| Crystal | Symmetry | Case | Theory | Remark | Result |
|---|---|---|---|---|---|
| Ag3In2La | Cmmm | - | PBEsol | - | bulk modulus 83 GPa |
| SSe3SnW | P3m1 | - | r²SCAN+rVV10 | - | volume 22.3 Å³ per atom |
| AgPb2S4Y | P2/m | - | LDA | - | bulk modulus 76 GPa |
| Ta4ON | I-4m2 | - | r²SCAN+rVV10 | doubtful: it includes the strain energy of another functional's geometry | formation energy -1.16 eV per atom |
| Al3Rh4W | P4/mmm | - | HSE06 | - | formation energy -1.05 eV per atom |
| pirquitasite (Ag2S4SnZn) | I-4 | - | r²SCAN+D3(BJ)-ATM | - | lowest optical phonon at the zone centre (negative if imaginary) 29.77 cm⁻¹ |
| ZnSnP2 | P-4m2 | +1.6% biaxial strain in the (001) plane | PET-MAD-S 1.6 (machine-learned potential) | - | volume 23.0 Å³ per atom |
| ZrPd2Au | I4/mmm | at 20 GPa | HSE06 | - | volume 15.2 Å³ per atom |
| Hg2S3Se3Zn4 | P3m1 | +2% uniaxial strain along [0001], other dimensions held | PET-OMAD-S (machine-learned potential) | - | lowest optical phonon at the zone centre (negative if imaginary) 22.86 cm⁻¹ |
| CdCoNiPb | F-43m | - | PBEsol | - | magnetic moment 0.27 μB per atom |
| SiSn | Iba2 | - | PBEsol | doubtful; metallic, and in good metals electrons carry most of the heat; the lattice part leaves out scattering by electrons, so may be too high | mean lattice thermal conductivity at 300 K with a single isotope of each element 2.153 W/(m K) |
| Cr2Pt | Fd-3m | - | r2SCAN | - | density of states within about 0.2 eV of the Fermi level 1.109 states/eV per atom |
| Al6Cu2Pt3Rh | I4mm | +2% biaxial strain in the (001) plane | PET-OMat-S (machine-learned potential) | - | energy relative to the unstrained cell 4.892 meV/atom; mean in-plane stress, positive in tension 2.715 GPa |
| YZrCu2In2 | P-6m2 | - | LDA | - | formation energy -0.38 eV per atom |
| Ba2NaO5Ta | Immm | - | PBEsol | - | volume 16.9 Å³ per atom |
| CoGaLa2O6 | R-3 | - | HSE06 | - | density 7.409 g/cm³; mean distance to the nearest neighbour 2.021 Å; lattice constant a 5.452 Å; lattice constant c 13.12 Å; mean distance from the Co site to its 6 nearest neighbours 1.914 Å |
| InRbS2 | I4/mcm | on the lattice of KInS2 | r2SCAN | - | mean distance to the nearest neighbour 2.706 Å; mean distance from the Rb site to its 10 nearest neighbours 3.361 Å |
| CoCuNiSn2 | P3m1 | on the lattice of CoNiCuAl2 | r2SCAN | - | density of states within about 0.2 eV of the Fermi level 0.417 states/eV per atom |
| Co4Fe6NiPd | C2/m | - | HSE06 | doubtful: it relaxed to a cell whose proportions differ from the given one's by over 8% | volume 12.4 Å³ per atom |
| Nb5Pd | Cmmm | +2% biaxial strain in the (010) plane | PBEsol | - | calculated band gap 0.00 eV |
| Al5Ti3 | Pmm2 | on the lattice of Cu3Al5 | HSE06 | - | calculated band gap 0.00 eV |
| In2Ga2S3Se | P3m1 | at 1.5 GPa | HSE06+D3 | - | volume 23.8 Å³ per atom |
| Zn2SnSiO6 | R3 | - | r2SCAN | - | volume 10.1 Å³ per atom |
| Al3GaInP6Sc | P3 | - | r²SCAN-L | - | formation energy -0.65 eV per atom |